Calculated properties

Calculations on IrPt5 (P-3m1) with r2SCAN meta-GGA yield a net moment of 0.00 μB per atom.